Calculated properties

Task: estimate the HSE06 hybrid DFT result for interstitial Pd in Bi3SbTe6 (R-3m) (an ordered alloy) (remark: this charge state isn't settled).
Answer: nearest-neighbour Pd–Te distance, charge state +1 2.81 angstrom